Simulation summary

compound	system	method	remark	vacuum level with the adsorbate relative to that of the adsorbate-free surface [eV]
dried amorphous SiO2, with strained, exposed Si and 1.4 free OH per nm²	intact adsorbed NEt3, coverage 0.69 per nm²	r²SCAN on r²SCAN+rVV10 geometries	one small patch, and a learned potential made the glass; the surface is metastable, as it has a lower form	-1.16